DFT results

* interstitial Be in OSG (SiCOH) (a quarter of bridging linkages CH2), q = 0, average of the lowest-energy sites of the cells: r²SCAN (remark: the glass is a bond-switching model) QTAIM charge of Be 1.71 e, net magnetic moment (spin) 0.0 μB
* α-cristobalite SiO2(101) surface with 4.9 single silanol groups per nm², C atom (in C10H26MoN3O; bonded to 3 H and N; one of 2 alike) of the adsorbed product of the step O-Mo(NtBu)2(NMe2)* + H2O → O-Mo(NtBu)(NHtBu)(NMe2)(OH)* (earlier: Mo(NtBu)2(NMe2)2 binds at O-H and loses NMe2 as HNMe2), surface coverage 0.61 nm⁻²: HSE06 ΔSCF on r2SCAN+rVV10 geometries (remark: its lab check passed, but had no case like this; the product may have lower forms) EB(C 1s) (adsorbate-free surface E_vac = 0, calibrated to one experimental line) 291.19 eV
* one adsorbed O atom on an W(211) substrate: transition-state theory on r2SCAN+rVV10 with PBEsol's prefactor (remark: this method missed its lab check on barriers; the program warned about an electronic state; the slab's magnetism may be an artefact) rate constant k_hop(25 °C) per path, easiest direction 4.6e-05 s⁻¹, rate constant k_hop(100 °C) per path, easiest direction 0.14 s⁻¹, rate constant k_hop(250 °C) per path, easiest direction 1400 s⁻¹, rate constant k_hop(400 °C) per path, easiest direction 220000 s⁻¹
* diffusion of the interstitial O along the coincidence interface of C54 TiSi2(001) with Si-terminated 3C-SiC(111), SiC strained 1.6% and 1% to fit a 3:7 ratio of surface cells at 10.7° rotation, in the setting with a shortest and c longest: RPBE (remark: the same calculation in r2SCAN missed its lab check; an idealized interface) E_segr vs the same defect in bulk TiSi2 (<0 = bound) -2.28 eV
* H-passivated Si(100)-(2×1), each dimer atom bonded to one H, reaction Si-H* + Sb(OEt)3 → Si-Sb(OEt)2* + EtOH (ligand exchange on a hydrogen-ended surface), 1.18 nm² surface cell: RPBE//r2SCAN+rVV10 (remark: not checked against measurements; includes a rearrangement after desorption) effective energy barrier including the desorption step (largest climb from any state to any later state) 1.43 eV
* bare tetragonal SrTiO3(001), TiO2-ended, ordered monolayer of the sulfonic acid C12H26O3S (R-SO3H → RSO3* + H*, R = dodecyl, H* on a surface anion), grafting density 2.2 molecules/nm², 2 per simulation cell: BEEF-vdW on rev-vdW-DF2 geometries (remark: this kind of calculation missed its lab check; such changes were mostly too negative) ΔWF upon coating (vacuum-level offset, band bending not included) 0.56 eV
* saddle point for the gas-phase MoH(O)2Br + AlH3 → MoH2(O)2 + AlH2Br ligand-exchange reaction, step 1 of 2 along the singlet reaction coordinate: ωB97X-D3(BJ) Mo–Br separation for the bond that undergoes scission in the reaction 2.43 angstrom, Mo-Br Mayer bond order (bond broken by the reaction) 1.04, Al–H separation for the bond that undergoes scission in the reaction 1.97 angstrom, Al-H Mayer bond order (bond broken by the reaction) 0.28, separation of the molybdenum and hydrogen atoms between which the reaction forms a bond 1.81 angstrom, MBO(Mo–H) for the bond formed during the reaction 0.65
* Ru(0001) surface with a monolayer of hydrogen adsorbed at fcc hollow sites, N atom (in C11H24N3Zr, which has no bond to the surface; bonded to 2 C and Zr; one of 2 alike) of reacted ZrCp(NMe2)3 (turned into C11H24N3Zr (with H from the slab, with no bond to the surface)), surface coverage 0.99 nm⁻²: r2SCAN ΔSCF on r2SCAN+rVV10 geometries (remark: not checked against measurements; other products may be lower) initial-state part of the N 1s shift (relative to N bonded to 2 C and Zr in gaseous ZrCp(NMe2)3, a mean over 3 such atoms, after adding the adsorbate-free surface's work function) 2.70 eV
* H loss from adsorbed cyclopentadienyl to give cyclo[CCHCHCHCH]* and H* on Pt(111): harmonic transition-state theory on r2SCAN+rVV10//rev-vdW-DF2 (remark: the same calculation in rev-vdW-DF2 missed its lab check on barriers) log10 of the forward rate coefficient in s⁻¹ at 200 °C 1.1, log10 of the forward rate coefficient in s⁻¹ at 300 °C 3.3, log10 of the forward rate coefficient in s⁻¹ at 400 °C 4.9, 300 °C reverse rate constant per site at unit coverages, log10(k/s⁻¹) 7.4
* Ta (space group Im-3m), randomly placed Hf atoms on Ta sites, 3.0 per 100 lattice sites, atoms at rest, averaged over directions: PBEsol + Kubo-Greenwood ρ0 2.9 uOhm cm, residual resistivity per unit defect concentration 0.97 μΩ cm per % of sites
* isolated slab with 6 metal-atom layers built from bulk ferroelectric Pca21 ZrO2 in the (010) orientation, polar axis c, 2×1 cell, bare, doped with 2 N for O and 1 O vacancy per 54 Å² cell, dopants in the outermost cation layer: r2SCAN on r2SCAN+rVV10 geometries (remark: the same calculation in r2SCAN+rVV10 missed its lab check; includes a rearrangement of a face with the dopants in the middle) dopant segregation energy ΔE_seg from the middle of the film (negative when favoured) -0.058 eV per N
* N:Hf0.5Zr0.5O2 (antipolar Pbca, N on 3.12% of anion sites, compensating V_O on 1.56% of O sites), epitaxial constraint: polar phase (111), biaxial strain +2%, orientation of lowest energy for this phase, 1 SQS, Hf16Zr16O61N2: LDA (remark: not checked against measurements) energy referenced to the polar Pca21 film -6.9 meV per formula unit
* clean GaN(10-10), F atom (bonded to C; one of 6 alike) of intact adsorbed hexafluoroacetylacetone (enol), surface coverage 1.01 nm⁻²: r2SCAN ΔSCF on r2SCAN+rVV10 geometries (remark: not checked against measurements; at best metastable, as a reacted form is lower) F 1s binding energy shift with respect to F bonded to C in Hhfac vapor, average of 6 like atoms -1.73 eV, initial-state part of the F 1s shift (relative to F bonded to C in gaseous Hhfac, a mean over 6 such atoms) -0.58 eV, final-state (screening) part of the F 1s shift (relative to F bonded to C in gaseous Hhfac, a mean over 6 such atoms) -1.15 eV
* polar orthorhombic (Pca21) ZrO2 with uncompensated vacancies on 1.56% of the O sites, clamped to the polar phase's (111) plane at 0% biaxial strain, in its own lowest orientation, Zr32O63 cell: HSE06 on r2SCAN+rVV10 geometries (remark: not checked against measurements) offset of the highest occupied level from that of the polar Pca2_1 film, aligned at the anions 0.00 eV, CBM relative to the polar Pca21 film's CBM, anion-aligned 0.00 eV
* gas-phase reaction Ti(C5Me5)(OMe)3 + SiH4 → Ti(C5Me5)H(OMe)2 + SiH3(OMe): ωB97M-V//PBE0-D3(BJ) (remark: not checked against measurements) free energy change ΔG for the reaction at 500 K, 1 bar 25 kJ mol⁻¹, free energy change ΔG for the reaction at 700 K, 1 bar 18 kJ mol⁻¹
* crystalline BP (F-43m) containing 3.12 Te_P impurities per hundred P sites (1.3×10²¹ cm⁻³), neutral dopants in a periodic supercell, undoped r2SCAN lattice parameters, without SOC: HSE06 on r2SCAN geometries (remark: this method missed its lab check) computed energy gap change due to doping, between the band edges of host character -0.079 eV
* rutile SnO2 (space group P42/mnm), Ga on Sn's site next to Ga on Sn's site, charge -1, spin 1/2, about Cs symmetry, nucleus: Sn with 6 O at 2.06 to 2.09 Å, 4.76 Å from the atom with the most spin, mean of 2 alike: PBEsol on HSE06 geometries net spin within the atom's Voronoi cell 0.000 electrons
* originally bare β-Si3N4(10-10) where 2 N were replaced by 3 O at 3.0 per nm², recoil ejection of SiO3 from the surface, kick along the outward normal to the entire SiO3 group with the ligands it shares with neighbours, 1 Si–N and 3 O–Si surface bonds, Si 1.04 Å beneath the top atom, cell area 1.32 nm², 0 K: PBEsol on r2SCAN geometries (remark: not checked against measurements) frozen-geometry removal energy E_rem of neutral SiO3 17.71 eV
* hexagonal boron nitride, beryllium-boron pair (Be_B–B_N), at the measured lattice, charge 0, spin 1/2, about Cs symmetry, nucleus: N with 3 B at 1.45 Å, 3.3 Å from the atom with the most spin: PBEsol on HSE06 geometries ¹⁴N isotropic hyperfine coupling constant 2.20 MHz, dipolar hyperfine coupling T of ¹⁴N (A∥ = A_iso + 2T) 0.70 MHz, ¹⁴N NQCC 0.20 MHz, net spin within the atom's Voronoi cell 0.014 electrons
* cubic-phase TaN (100) surface, bare before adsorption, with 2.6 × 10¹⁴ F atoms/cm² adsorbed, removal of one surface atom as TaF(g), 0.77 nm² surface cell: RPBE//r2SCAN+rVV10 (remark: not checked against measurements; an upper bound; r2SCAN+rVV10's magnetism here may be an artefact; the starting surface has a lower form) E_removal (easiest site found, any ligands from the surface) 6.93 eV
* O-covered Ir(111) (0.25 ML, fcc sites, 2×2), Cl atom (in Cl2Ga; bonded to Ga) of reacted GaCl3 (split into Cl2Ga (on Ir) and Cl (on Ir)), surface coverage 0.98 nm⁻²: r2SCAN+rVV10 (remark: other products may be lower) internuclear distance of the chlorine-gallium bond 2.10 angstrom, height relative to the topmost heavy atom of the surface before adsorption 2.8 angstrom
* the reaction SiH3CH3* → CH3* + SiH3* on Si-terminated CoSi2(111) precovered with 3.4 (EtCp) per nm², 1.49 nm² cell: harmonic transition-state theory on optB88-vdW//rev-vdW-DF2 (remark: the same calculation in rev-vdW-DF2 missed its lab check on clean surfaces' barriers; the layer has a lower arrangement that the search missed; only an estimate, as no saddle converged) log10 of the forward rate coefficient in s⁻¹ at 200 °C -22.7, log10 of the forward rate coefficient in s⁻¹ at 300 °C -16.7, log10 of the forward rate coefficient in s⁻¹ at 400 °C -12.4, log10(reaction probability per collision from the gas) at 300 °C, site blocking by the layer ignored -28.0
* surface reaction RuH(PF3)2_ads → Ru(PF3)2_ads + H_ads on RuAl(110), Al/Ru termination: harmonic transition-state theory on RPBE//rev-vdW-DF2 (remark: a pose with a barely broken bond is lower; the saddle has no imaginary mode on a rigid slab) 300 °C reverse rate constant per site at unit coverages, log10(k/s⁻¹) 9.8
* restructured C54 TiSi2(001) with 3.8 N nm⁻² adsorbed on the initially bare surface, reaction NH3(g) → N(surface) + 3/2 H2(g), 1.57 nm² surface cell: rev-vdW-DF2//r2SCAN+rVV10 (remark: not checked against measurements; a rebuilt layer, which a real surface needn't reach) mean energy of reaction for building up this coverage from zero -0.71 eV